DFT results

gaseous Cu(OMe)2, name: dimethoxocopper by B2GP-PLYP-D3(BJ)//ωB97X-D3(BJ) (remark: not checked against measurements; a ground state's spin is unsure) → adiabatic ionisation potential (AIP) 8.16 eV